SevenNet-0 (machine-learned potential) gives NbWCo₁₀ (space group P312) (remark: without LO-TO splitting) a highest optical phonon frequency at Γ of 261 cm-1.
PET-MAD-S 1.6 (machine-learned potential) predicts that TaMoN₂ (space group Pmm2) (remark: without LO-TO splitting) has a highest optical phonon frequency at Γ of 560 cm-1.
SevenNet-0 (machine-learned potential) gives TiRuCN (space group R3m) (remark: without LO-TO splitting) a highest optical phonon frequency at Γ of 526 cm-1.
vdW-DF2 gives AgBi₂ (space group P3̄m1) (remark: without LO-TO splitting) a highest optical phonon frequency at Γ of 87 cm-1.
PET-MAD-S 1.6 (machine-learned potential) gives In2PAs (space group Pm) (remark: without LO-TO splitting) a highest optical phonon frequency at Γ of 313 cm-1.
MACE-MPA-0 (machine-learned potential) predicts that Sn₅Si₁₀C (space group P3m1) (remark: without LO-TO splitting) has a highest optical phonon frequency at Γ of 505 cm-1.
SevenNet-0 (machine-learned potential) predicts that NbSi₂C₃ (space group P3m1) (remark: without LO-TO splitting) has a highest optical phonon frequency at Γ of 835 cm-1.
PET-OMat-S (machine-learned potential) predicts that Ta₂Mo₂AgCu₃ (space group P4mm) (remark: without LO-TO splitting) has a highest optical phonon frequency at Γ of 227 cm-1.